- Be1 Se1 Te1 Zn1 (P3m1), biaxial ε<sub>∥</sub> = +0.75%, (0001) plane: PBE (remark: doubtful) static k value 9.7
- Lu1 Re6 Sn6 (P6/mmm), biaxial ε<sub>∥</sub> = -2.4%, (0001) plane: PBEsol length of lattice vector a 5.333 Å, lattice parameter c 9.453 Å, D<sub>calc</sub> 14.30 g/cm3, nearest-neighbor distance averaged over all atoms 2.770 Å, d<sub>min</sub>(Lu–first shell) 3.079 Å, longest Lu–neighbour distance in the first coordination sphere 3.535 Å